Computed values

fourfold-coordinated N adjacent to Nb and Si in HfO2 at Δμ(O) = −3.35 eV by HSE06 hybrid DFT → thermal trap depth of the first electron 1.36 eV, optical detrapping energy of the first captured electron 2.27 eV, effective correlation energy U_eff 0.231 eV, BE 0.966 eV